Compound & Symmetry & Theory & Peak figure of merit with holes at 600 K for the lattice scaled from 300 K \\
\hline
BiInS3 & P21/m & derived from AMSET without the carriers' screening of phonons (r2SCAN's bands fitted to HSE06's, with spin-orbit coupling), and from the phonons' Boltzmann equation (r2SCAN+rVV10) & 0.56 \\
Sn2P2Se6 & P21/c & derived from AMSET without the carriers' screening of phonons (r2SCAN's bands fitted to HSE06's, with spin-orbit coupling), and from the phonons' Boltzmann equation (r2SCAN+rVV10) & 0.59 \\